DFT results

Within r2SCAN, the (210) surface of TlPaO3 (Pm-3m) is found to have a surface energy of 0.94 J/m². NiSi₃P (P3̄m1) was studied in r2SCAN, where its volume equals 16.9 Å³ per atom. Within VASP (PBE), the NV⁻ center in 3C-SiC with Ge at a back site under (−2, +2, 0)% strain is found to have a zero-field splitting D of 1657 MHz and a rhombic splitting E of 137 MHz. Within HSE06, aluminum oxybromide (Pmmn) is found to have a calculated least direct gap of 5.85 eV. a (0001)-oriented YbCuBi surface (P6₃mc) was studied in r2SCAN+rVV10, where its surface energy equals 1.28 J/m². Within PBEsol, TiN on 1.8 nm HfO2 and 0.7 nm SiO2, cap plane with 1 Al and 1 Ti, oxygen plane with 3 vacant, contact plane with 4 vacant is found to have a work of separation of 9.36 J/m². Th₃C₂NF (R3̄m) was studied in r2SCAN, where its density equals 9.85 g/cm³ and its cohesive energy equals 7.04 eV/atom. Within r2SCAN, a (112̄0)-oriented HfZr₂ surface (P6̄m2) is found to have a work function of 4.24 eV.